orthorhombic caesium lead chloride [Pnma, no. 62]
functional: r2SCAN with spin–orbit coupling
r2SCAN-calculated gap including spin-orbit effects: 1.61 eV

LiWO3 [C2/m]
functional: r2SCAN with spin–orbit coupling
r2SCAN-calculated gap including spin-orbit effects: 1.34 eV

Na5TcO6 [C2/m]
functional: r2SCAN with spin–orbit coupling
r2SCAN-calculated gap including spin-orbit effects: 1.81 eV

Fr4KLiGa2F12 [R-3m]
functional: r2SCAN with spin–orbit coupling
r2SCAN-calculated gap including spin-orbit effects: 6.70 eV

SnTlKSe₂ [C2/m, no. 12]
functional: r2SCAN with spin–orbit coupling
r2SCAN-calculated gap including spin-orbit effects: 1.06 eV

euclase (BeAlSiO₅H)
functional: r2SCAN with spin–orbit coupling
r2SCAN-calculated gap including spin-orbit effects: 6.35 eV

CaBaAsI [R3m, no. 160]
functional: r2SCAN with spin–orbit coupling
r2SCAN-calculated gap including spin-orbit effects: 1.54 eV

Ba2ZrOSe3 [Immm]
functional: r2SCAN with spin–orbit coupling
r2SCAN-calculated gap including spin-orbit effects: 1.20 eV

Re₂ZnSr₄O₁₂ [R3̄m, no. 166]
functional: r2SCAN with spin–orbit coupling
r2SCAN-calculated gap including spin-orbit effects: 2.27 eV

PbCsAsCl₆ [P312, no. 149]
functional: r2SCAN with spin–orbit coupling
r2SCAN-calculated gap including spin-orbit effects: 3.27 eV

C₁₃H₁₈BrNO₂ [P2₁, no. 4]
functional: r2SCAN with spin–orbit coupling
r2SCAN-calculated gap including spin-orbit effects: 4.41 eV

SnSb₂Se₅ [P1, no. 1]
functional: r2SCAN with spin–orbit coupling
r2SCAN-calculated gap including spin-orbit effects: 1.46 eV